At the DFT-r2SCAN level, an O atom (of a hydroxyl; neighbours Ga at 1.83 Å (which has 4 O), Zn at 2.01 Å (4 O); H at 0.975 Å; 0.97 Å from the defect) at interstitial H (charge -1; as a hydroxyl; nearest metals Ga at 2.3 Å, Zn at 2.4 Å, In at 2.6 Å, Zn at 2.9 Å and In at 3.0 Å) in low-density non-crystalline InGaZnO4 (mass density 4.75 g/cm³) (remark: such values missed their lab check; a learned potential made the glass; metals trap two of the electrons, and in HSE06 such forms are almost never as stable as charge +1; the sign means little, as η is near 1) shows a ¹⁷O QCC (C_Q) of 5.18 MHz and an electric field gradient asymmetry parameter of 0.99.

At the HSE06 on r2SCAN geometries level, an O atom (bonded to 3 In at 2.02 to 2.20 Å) in a-In2O3 (pristine, quenched model 4) (remark: such values missed their lab check; a learned potential made the glass) shows a ¹⁷O QCC (C_Q) of 5.89 MHz.